Calculated properties

- Y$_4$Rh$_3$Bi$_8$ [P-4m2, no. 115], neutral Y-on-Rh antisite (site 2 of 3), 30-atom cell: r2SCAN N(E) within ~0.4 eV of E$_F$ 0.596 states/eV per atom
- Ti4O5 [I4/m], W substituting for Ti, 1 in 16: r2SCAN N(E) within ~0.4 eV of E$_F$ 0.428 states/eV per atom
- PdNi2S4 [I41/amd], neutral S vacancy, 28-atom cell: r2SCAN N(E) within ~0.4 eV of E$_F$ 0.481 states/eV per atom
- Sc2Ir6B [Fm-3m], Y substituting for Sc, 1 in 8: HSE06 (remark: doubtful) N(E) within ~0.4 eV of E$_F$ 0.309 states/eV per atom
- SrCuNiP$_2$ [I-4m2, no. 119]: LDA N(E) within ~0.4 eV of E$_F$ 0.328 states/eV per atom
- SrCuBi [R3m, no. 160]: r2SCAN N(E) within ~0.4 eV of E$_F$ 0.169 states/eV per atom
- TiS [P63/mmc], Zr substituting for Ti, 1 in 18: HSEsol N(E) within ~0.4 eV of E$_F$ 0.356 states/eV per atom
- TiNbW4N6 [Pmm2], neutral W vacancy (site 1 of 2), 48-atom cell: vdW-DF-cx N(E) within ~0.4 eV of E$_F$ 0.310 states/eV per atom
- Ti$_2$Sn [P6$_3$/mmc, no. 194], Sb dopant on a Sn site, 1 in 12: HSE06 (remark: doubtful: the average over energy may be far from the value at the Fermi level itself, and can even change the other way) N(E) within ~0.4 eV of E$_F$ 0.559 states/eV per atom
- TaS4 [C2/c], I substituting for S (site 4 of 4), 1 in 32: rVV10 N(E) within ~0.4 eV of E$_F$ 0.127 states/eV per atom
- β1-Cu$_3$Al, Cd dopant on an Al site, 12.5% Cd: r²SCAN+rVV10+SOC N(E) within ~0.4 eV of E$_F$ 0.261 states/eV per atom
- GeSi$_6$C [Pmm2, no. 25], Sn dopant on a Si site (site 1 of 6), 1 in 48: r²SCAN+SOC N(E) within ~0.4 eV of E$_F$ 0.059 states/eV per atom
- PtAgCuAl$_9$ [P4mm, no. 99]: r²SCAN+SOC N(E) within ~0.4 eV of E$_F$ 0.285 states/eV per atom
- trigonal dititanium carbide [R-3m, no. 166], N dopant on a C site, 1 in 12: r2SCAN N(E) within ~0.4 eV of E$_F$ 0.659 states/eV per atom
- A15 trichromium silicide, Ge dopant on a Cr site, 1 in 24: BEEF-vdW N(E) within ~0.4 eV of E$_F$ 0.743 states/eV per atom
- Nb2CuZn3 [P63/mmc], neutral Cu vacancy, 36-atom cell: BEEF-vdW N(E) within ~0.4 eV of E$_F$ 0.888 states/eV per atom